DFT-HSE06 predicts that Ca₂BiTaO₆ (P2₁/m, monoclinic) has a calculated electronic band gap of 2.7 eV.
DFT-r2SCAN gives Rb₄BaGe₃O₉ (C2, monoclinic) a calculated electronic band gap of 4.0 eV.
DFT-HSE06 gives RbTlWCl6 (P-31c) a calculated electronic band gap of 1.4 eV.
DFT-r2SCAN predicts that Hf₂Ni₃CuIn₂ (P3m1, trigonal) has a calculated electronic band gap of 0.0 eV.
DFT-r2SCAN predicts that HfFeSb (F-43m) has a calculated electronic band gap of 0.0 eV.
DFT-r2SCAN gives V₁₁Cr (Cmmm, orthorhombic) a calculated electronic band gap of 0.0 eV.
r²SCAN+U+rVV10 gives Ra₂VBr₆ (P2₁/c, monoclinic) a calculated electronic band gap of 3.3 eV.
DFT-HSE06 predicts that Sc₈CSe₄S₃ (R3̄m, rhombohedral) has a calculated electronic band gap of 0.0 eV.
DFT-HSE06 gives Rb₄PdAs₂S₈ (P1̄, triclinic) a calculated electronic band gap of 2.8 eV.
DFT-HSE06 predicts that Tl3Pu2TiS6 (C2/m) has a calculated electronic band gap of 1.8 eV.
DFT-r2SCAN predicts that La₂Rh₂Ga (Cmce, orthorhombic) has a calculated electronic band gap of 0.0 eV.
DFT-HSE06 gives ordered W₀.₅Mo₀.₅Se₁.₅S₀.₅ (P3m1, trigonal) a calculated electronic band gap of 0.6 eV.
DFT-HSE06 gives RbAgS (P6₃/mmc, hexagonal) a calculated electronic band gap of 1.4 eV.
DFT-HSE06 predicts that Pa₂SeCl₈ (C2/m, monoclinic) has a calculated electronic band gap of 2.6 eV.
DFT-HSE06 gives YAmO₄ (R3̄m, rhombohedral) a calculated electronic band gap of 0.4 eV.
GW (G0W0@r²SCAN) predicts that ordered Rb₁.₅Na₀.₅WO₄ (P3̄m1, trigonal) has a calculated electronic band gap of 7.7 eV.